{"compound": "slab model of the orthorhombic Pca21 HfO2 (101) surface (free-standing, 8 cation layers)", "system": "P ∥ c, 3 × (O → NH) per face, 36 Å² cell", "method": "one-shot HSE06 on r2SCAN+rVV10 orbitals and geometries", "remark": "not checked against measurements; it may have no barrier to the lower form; sensitive to the arrangement of H; only metastable; the k-mesh can miss a band edge", "electron affinity χ of the positively poled surface, referenced to the bulk conduction band minimum [eV]": -0.43, "electron affinity χ of the negatively poled surface, referenced to the bulk conduction band minimum [eV]": 1.42}
{"compound": "slab model of the orthorhombic Pca21 ZrO2 (011) surface (free-standing, 8 cation layers)", "system": "c-axis polarization, per 38 Å² cell: 1 extra Cl⁻ on the positive side, 1 extra H⁺ on the negative side", "method": "r2SCAN+rVV10", "remark": "not checked against measurements; sensitive to the arrangement of H; the k-mesh can miss a band edge", "electron affinity χ of the positively poled surface, referenced to the bulk conduction band minimum [eV]": 4.36, "electron affinity χ of the negatively poled surface, referenced to the bulk conduction band minimum [eV]": 1.73}
{"compound": "slab model of the orthorhombic Pca21 Hf0.5Zr0.5O2 (111) surface (free-standing, 6 cation layers)", "system": "alternating hafnium and zirconium planes, polar direction c, 1 by 2 cell of area 91 Å² in which the positive face gains 2 OH⁻ and the negative face gains 2 H⁺", "method": "one-shot HSE06 on r2SCAN+rVV10 orbitals and geometries", "remark": "not checked against measurements; sensitive to the arrangement of H; the k-mesh can miss a band edge", "electron affinity χ of the positively poled surface, referenced to the bulk conduction band minimum [eV]": 1.99, "electron affinity χ of the negatively poled surface, referenced to the bulk conduction band minimum [eV]": 1.35}